{"compound": "Ti₄CN", "space_group": "P2₁/c", "system": "(10-1) slab", "method": "DFT-r2SCAN", "surface formation energy [J/m^2]": 2.8}
{"compound": "SrTi₂O₅", "space_group": "Pnma", "system": "(110) slab", "method": "DFT-r2SCAN", "surface formation energy [J/m^2]": 0.9}
{"compound": "CaTi2O4", "space_group": "Cmcm", "system": "(130) surface", "method": "r²SCAN+rVV10", "surface formation energy [J/m^2]": 1.3}
{"compound": "Tm₂Ru", "space_group": "I4/mcm", "system": "(100) slab", "method": "DFT-r2SCAN", "surface formation energy [J/m^2]": 1.1}
{"compound": "VCr₈", "space_group": "I4/mmm", "system": "(211) slab", "method": "DFT-r2SCAN", "surface formation energy [J/m^2]": 2.9}
{"compound": "CsHg₃Bi", "space_group": "I4mm", "system": "(211) slab", "method": "r²SCAN+rVV10", "surface formation energy [J/m^2]": 0.4}
{"compound": "Sr5Bi2O2", "space_group": "Ima2", "system": "(100) surface", "method": "DFT-r2SCAN", "surface formation energy [J/m^2]": 0.5}
{"compound": "Sr2PrSbO6", "space_group": "P21/c", "system": "(010) surface", "method": "DFT-r2SCAN", "surface formation energy [J/m^2]": 1.2}